Within HSE06, the (110) surface of CdF2 (P42/mnm) (18.1 Å film) is found to have a mean nearest-neighbor separation of 2.207 Å, a film thickness t from the outermost nuclear positions of 17.27 Å and a smallest interatomic separation of 2.140 Å.

Within r2SCAN, WPd2 (Immm) is found to have an average DOS within approximately ±0.4 eV of the Fermi level of 0.525 states/eV per atom.

Neutral Ga_Y (14-fold site) in GaInAg₂Y₄ (R3̄m, No. 166) (32-atom supercell) was studied in r2SCAN+SOC, where its average DOS within approximately ±0.4 eV of the Fermi level equals 0.600 states/eV per atom.

A (100)-oriented surface of Ga₂Ti₂Hf (P4/mbm, No. 127) (7.2 Å slab) was studied in SG4 (remark: doubtful: it includes the strain energy of another functional's geometry), where its surface energy equals 2.3 J m⁻².

Within r2SCAN, a (0001)-oriented surface of Ni3Sn-type AlLa₃ (5.4 Å slab) is found to have an average DOS within approximately ±0.2 eV of the Fermi level of 1.244 states/eV per atom.

Neutral Fᵢ in KRb₂As (P6₃/mmc, No. 194) (32-atom supercell, referenced to the pure elements) was studied in r2SCAN, where its formation energy E_f equals -4.8 eV.

Within HISS, neutral Mo_W (site 2 of 4) in MoW₄S₇Se₃ (Cm, No. 8) (30-atom supercell) is found to have a calculated largest eigenvalue gap in the neighborhood of the Fermi level of 1.673 eV and a calculated E_LUMO − E_HOMO of 1.673 eV.

Within HSE06, a (110)-oriented surface of RuTa₃ (Fm3̄m, No. 225) (9.0 Å slab) is found to have a calculated energy band gap of 0.0 eV.

Within PBEsol, Sb substituting for As in CaRu2As2 (I4/mmm) (1 in 10) is found to have a substitution energy E_sub of 0.8 eV.

MoBiN₃ (C2/c, No. 15) was studied in LDA (remark: doubtful), where its electron effective mass equals 0.44 m_e.

In_Pb (site 2 of 2) in Pb₂Cd₂RbCs₃ (Pm, No. 6) (substituted fraction x = 1/8) was studied in r2SCAN+rVV10, where its total spin magnetic moment of the cell equals 1 Bohr magnetons and its maximum site-projected spin moment equals 0.133 Bohr magnetons.

Within r2SCAN, S substituting for O (3-fold site) in Y2ScAlO6 (C2/m) (1 in 36) is found to have a calculated largest eigenvalue gap in the neighborhood of the Fermi level of 4.430 eV and a calculated E_LUMO − E_HOMO of 4.430 eV.

Within SevenNet-0 (machine-learned potential), Pt₇NiZr (Fmm2, No. 42) is found to have a transverse elastic wave velocity in the polycrystal of 1.521 km s⁻¹ and a Debye temperature from elastic constants of 204.9 K.

Within PBEsol, Rh substituting for Lu in LuTaO4 (P2/c) (1 in 4) is found to have a substitution energy E_sub of 8.4 eV.

Neutral Vac_Pt (next to 6 Al, 4 Nb and 2 Pt) in Al₄Pt₂MoNb (Pmm2, No. 25) (32-atom supercell) was studied in r2SCAN, where its mean outward displacement of first-shell atoms from the defect site equals -0.144 Å and its greatest distance moved by any host atom equals 0.564 Å.

A (110)-oriented surface of In₂AsSb (Pmc2₁, No. 26) (7.7 Å slab) was studied in PBEsol, where its valence band maximum below the vacuum level equals 4.7 eV.